ZnMgCdO3 [Cm, no. 8]
functional: RPBE
ΔEf: -1.63 eV/atom

CuPt-ordered Ga0.5Al0.5As [R3m, no. 160]
functional: optB88-vdW
remark: doubtful: it includes the strain energy of another functional's geometry
ΔEf: -0.45 eV/atom

SnGe3O8 [C2/m]
functional: DFT-PBE
ΔEf: -1.59 eV/atom

ordered PbS0.5Se0.5 [P3m1, no. 156]
functional: DFT-PBEsol
ΔEf: -0.49 eV/atom

NbWSe4 [Cm]
functional: PET-OMat-S (machine-learned potential)
remark: doubtful: it includes the strain energy of another functional's geometry
ΔEf: -0.68 eV/atom

ScTh3As4 [Pm-3m, no. 221]
functional: DFT-PBEsol
ΔEf: -1.32 eV/atom

Ir4C [Pm-3m]
functional: optB88-vdW
remark: doubtful: it includes the strain energy of another functional's geometry
ΔEf: 0.62 eV/atom

Te4Se5 [P1, no. 1]
functional: revPBE
remark: doubtful: it includes the strain energy of another functional's geometry
ΔEf: 0.02 eV/atom

NiPtCoFe [Pmm2, no. 25]
functional: PET-OMat-S (machine-learned potential)
ΔEf: -0.08 eV/atom

ordered PtGe0.5Si0.5 [Pmc21, no. 26]
functional: revPBE
remark: doubtful: it includes the strain energy of another functional's geometry
ΔEf: -0.42 eV/atom

In3AlGaN5 [Cm]
functional: vdW-DF-C09
ΔEf: -0.56 eV/atom

BiSc2LaO6 [R3, no. 146]
functional: SevenNet-l3i5 (machine-learned potential)
ΔEf: -2.94 eV/atom

Cd4SeTe3 [Cm]
functional: DFT-PBEsol
remark: doubtful: it includes the strain energy of another functional's geometry
ΔEf: -0.41 eV/atom

ordered Cd0.25Hg0.75Se [P-43m, no. 215]
functional: DFT-PBE
ΔEf: -0.31 eV/atom

Bi4Sb2Te9 [C2/m, no. 12], 2D form, number of layers: 1
functional: MACE-MPA-0+D3(BJ) (machine-learned potential)
ΔEf: -0.12 eV/atom

GaVSb [P3112, no. 151]
functional: DFT-PBEsol
ΔEf: -0.09 eV/atom

ReMo2S6 [Cm, no. 8], 2D form, number of layers: 1
functional: PBE+D3(BJ)
ΔEf: -0.70 eV/atom

Li2CaSi [P4/mmm]
functional: SevenNet-l3i5 (machine-learned potential)
ΔEf: -0.09 eV/atom

TiZr3HfN5 [Imm2, no. 44]
functional: r2SCAN+rVV10
remark: doubtful: it includes the strain energy of another functional's geometry
ΔEf: -2.04 eV/atom

ZrHfY2O7 [Imma, no. 74]
functional: DFT-PBE
ΔEf: -3.54 eV/atom

PtPd3GeSi3 [Pm, no. 6]
functional: PET-OMat-S (machine-learned potential)
ΔEf: -0.53 eV/atom

Cd2HgS2Se [P3m1, no. 156]
functional: PBE+D3(BJ)
remark: doubtful: it includes the strain energy of another functional's geometry
ΔEf: -0.51 eV/atom

TiLa2MgO6 [P21/c, no. 14]
functional: DFT-PBE
ΔEf: -3.29 eV/atom

ordered Sn0.25Si0.75O2 [P2/m, no. 10]
functional: SevenNet-0 (machine-learned potential)
ΔEf: -2.30 eV/atom

AlScGa2Se6 [R3, no. 146]
functional: DFT-PBEsol
remark: doubtful: it includes the strain energy of another functional's geometry
ΔEf: -0.86 eV/atom

Mg4ZrGeO8 [I-4]
functional: DFT-PBEsol
ΔEf: -2.64 eV/atom

RbCsB2C14 [Imm2, no. 44]
functional: DFT-PBEsol
ΔEf: -0.12 eV/atom

PdSbTe [P213, no. 198]
functional: DFT-PBE
ΔEf: -0.36 eV/atom

WS2 [P63/mmc, no. 194], 2D form, number of layers: 1
functional: DFT (LDA)
remark: doubtful: it includes the strain energy of another functional's geometry
ΔEf: -0.99 eV/atom

AlInCu2O4 [P-3m1, no. 164]
functional: DFT-PBE
ΔEf: -1.51 eV/atom

SnGeSb4Se8 [Cm, no. 8]
functional: DFT (LDA)
remark: doubtful: it includes the strain energy of another functional's geometry
ΔEf: -0.26 eV/atom

Sn2CdZnO6 [Cm, no. 8]
functional: SCAN
ΔEf: -1.69 eV/atom